Computed values

Compound & Case & Theory & Remark & Binding energy relative to the free atom (positive = bound) [eV] \\
\hline
a single W adatom on bare monoclinic WO3(001) & unreacted with the surface & PBEsol & the same calculation in r2SCAN+rVV10 missed its lab check; may include a change of the surface itself; an atom lies within the surface; rests on an intact structure that is metastable against reacting with the surface & 7.53 \\